MoSe2/WSe2/MoSe2 trilayer with AbA BcB CbC stacking (bottom to top), stacking written from the bottom layer up, anion sites capitalized, lattice mismatch fully accommodated by strain by r²SCAN+rVV10 (remark: not checked against measurements) → areal density of electrons transferred upward from layer 1 to layer 2 0.31 ×10¹² cm⁻², areal density of electrons transferred upward from layer 2 to layer 3 1.11 ×10¹² cm⁻²